Computed values

Q: What does PBEsol+DMFT give for MnFeAl [P4/nmm]?
A: The largest long-lived d-shell local moment in the paramagnetic state is 1.031 μB, the largest unscreened (instantaneous) d-shell local moment is 2.035 μB and the quasiparticle mass enhancement is 2.138.

Q: What does PBEsol+DMFT give for Se substituting for N in K2NiPbN6O12 [Fm-3] (1 in 12)?
A: The largest long-lived d-shell local moment in the paramagnetic state is 1.713 μB and the largest unscreened (instantaneous) d-shell local moment is 1.811 μB.

Task: estimate the PBEsol+DMFT result for Li(V) (7-fold site) in V5S4 [I4/m] (1/15 substitution).
Answer: largest long-lived d-shell local moment in the paramagnetic state 0.313 μB and largest unscreened (instantaneous) d-shell local moment 1.892 μB

Task: estimate the PBEsol+DMFT result for Ti2Fe2Rh2GaAl [P-4m2].
Answer: largest long-lived d-shell local moment in the paramagnetic state 0.068 μB and largest unscreened (instantaneous) d-shell local moment 1.677 μB

Task: estimate the PBEsol+DMFT result for Sb(Fe) in L12 FePd3 (25% Sb substitution).
Answer: largest long-lived d-shell local moment in the paramagnetic state 3.010 μB and largest unscreened (instantaneous) d-shell local moment 3.110 μB

Task: estimate the PBEsol+DMFT result for In(Ru) in CsCl-type RuAl (1/16 substitution).
Answer: largest long-lived d-shell local moment in the paramagnetic state 0.111 μB and largest unscreened (instantaneous) d-shell local moment 1.396 μB

Task: estimate the PBEsol+DMFT result for Pd(Pt) (site 3 of 5) in CoPt5 [Amm2] (1/30 substitution).
Answer: largest long-lived d-shell local moment in the paramagnetic state 1.772 μB and largest unscreened (instantaneous) d-shell local moment 1.991 μB

Q: What does PBEsol+DMFT give for the (001) surface of NiSeS [P213] (5.7 Å film)?
A: The largest long-lived d-shell local moment in the paramagnetic state is 0.800 μB, the largest unscreened (instantaneous) d-shell local moment is 1.138 μB and the quasiparticle mass enhancement is 3.563.

Q: What does PBEsol+DMFT give for the (11-20) surface of PdAu2 [R-3m] (5.7 Å film)?
A: The largest long-lived d-shell local moment in the paramagnetic state is 0.042 μB, the largest unscreened (instantaneous) d-shell local moment is 0.643 μB and the quasiparticle mass enhancement is 1.058.

Q: What does PBEsol+DMFT give for the (10-10) surface of Mg2MnNi3 [P63/mmc] (4.2 Å film)?
A: The largest long-lived d-shell local moment in the paramagnetic state is 3.338 μB and the largest unscreened (instantaneous) d-shell local moment is 3.502 μB.

Q: What does PBEsol+DMFT give for Be4FeSi [F-43m]?
A: The largest long-lived d-shell local moment in the paramagnetic state is 0.000 μB and the largest unscreened (instantaneous) d-shell local moment is 1.560 μB.

Task: estimate the PBEsol+DMFT result for vanadium substituting for Fe in L12 Fe3Pt [Pm-3m] (1/24 substitution).
Answer: largest long-lived d-shell local moment in the paramagnetic state 2.150 μB and largest unscreened (instantaneous) d-shell local moment 2.565 μB